According to DFT-HSE06, C8H24MnN2Se10Sn4 [I-4] has a calculated band gap of 2.12 eV. According to GW (G0W0@r2SCAN), DyBi2O4Br [No. 123] (remark: 4f levels left out) has a calculated band gap of 2.74 eV. At the DFT-HSE06 level, K5O2Cl [No. 140] shows a calculated band gap of 2.28 eV. According to r2SCAN+rVV10, Ag2ScSn3Te6 [No. 12] has a calculated band gap of 0.00 eV. At the DFT-HSE06 level, Mg3Rh3As [No. 166] shows a calculated band gap of 0.00 eV. According to DFT-HSE06, Li3Ti3VO8 [No. 12] has a calculated band gap of 1.23 eV. At the DFT-r2SCAN level, HfV14W [No. 65] shows a calculated band gap of 0.00 eV. According to DFT-r2SCAN, Y5Ru2Rh [No. 140] has a calculated band gap of 0.00 eV.